When trigonal MnCo₂ (P-3m1) is calculated with r2SCAN+DMFT at 600 K with a fixed double counting, the percentage of magnetic-ion-derived states at the poorer edge of the DMFT gap Eg, reported as 0 if Eg is zero or set by a wide band is 0.00 %.

We ran r2SCAN+rVV10 on triclinic In₂SnBi₂ (P-1) and found that its shear elastic modulus is 14 GPa and its Young modulus is 37 GPa.

We ran r2SCAN+rVV10 on a (10-12) slab of trigonal Si₃Te₂Se (P-3m1) and found that its surface energy is 0.36 J/m2.

We ran the RPA on the volume (on r2SCAN's orbitals) on monoclinic MgInF₅ (C2/c) and found that its V0 (RPA) is 14.23 Å3/atom.